At the anisotropic Eliashberg theory in r²SCAN level, LaRh3B2 (P6/mmm) (spin-orbit: if heavy) shows a Tc (anisotropic Eliashberg, r2SCAN, any SOC correction included) of 7.4 K.